1. LiVMoO6 in P2/m, (201) surface: G₀W₀@r2SCAN, with the vacuum from r2SCAN (remark: about 1.4 eV less on a face of like energy; the crystal distorts in a learned potential) IP (G0W0) 9.35 eV, G0W0 electron affinity 5.15 eV
2. Co1 Pt4 in I4/mmm: r2SCAN bulk elastic modulus 254 GPa
3. As2 Cd2 Se2 Sr3 in R-3m: QSGW with the vertex vertex-corrected QSGW band gap 1.90 eV, Eg^dir (QSGW + vertex) 1.93 eV
4. Mn5RhIr4Pd in P4/mmm: r2SCAN bulk elastic modulus 207 GPa
5. (2 0 -1) Ca7 Ge1 Sb16 Zn16 surface in C2/m: r2SCAN γ_surf 0.45 J/m²
6. Rb4 Te5 Zn1 in Ibam: r2SCAN+rVV10 D_calc 4.16 g cm⁻³, ΔE vs. competing phases 65 meV atom⁻¹, cohesive energy 2.64 eV/atom
7. (1 0 1) Fe1 Ni1 P1 surface in Pnma: r2SCAN γ_surf 1.62 J/m²
8. Cs4BaSrTh2O8 in C2/m: r2SCAN ΔEf -2.74 eV/atom
9. ordered Sn0.5Ge0.5Te0.5Se0.5 in P6_3mc: HSE06 calculated smallest direct band-gap energy Eg,dir 0.51 eV, calculated band gap with SOC 0.00 eV
10. Al3 Cu2 Ni2 Si1 in Pn-3m: r2SCAN atomic volume 12.0 Å3/atom
11. (2 1 0) Bi1 Cs3 Se3 surface in P2_13: r2SCAN+rVV10 γ_surf 0.32 J/m²
12. SiO2 in P212121: r2SCAN net spin moment 0.00 μ_B/atom